| formula | symmetry | system | theory | result |
|---|---|---|---|---|
| CaRuO4 | I4_1/a, tetragonal | (001)-plane biaxial strain: -0.5% | r2SCAN0 | theoretical bandgap energy 3.24 eV |
| Sc2CuAgSn2S6 | Cm, monoclinic | -1% strain applied along the [100] axis | CAM-B3LYP | theoretical minimum direct energy gap 4.603 eV |